| Crystal | Symmetry | Theory | Product of resistivity and electron mean free path along the least favourable axis [×10⁻¹⁶ Ω m²] |
|---|---|---|---|
| Cr1 Hf1 Sb4 | No. 8 | r2SCAN | 51.1 |
| C1 P3 S4 Y8 | No. 166 | r2SCAN | 21.8 |
| Ba1 O4 Pt2 | No. 88 | r2SCAN | 34.6 |
| Y8CTe3Se3 | R-3m | r2SCAN+rVV10 | 50.2 |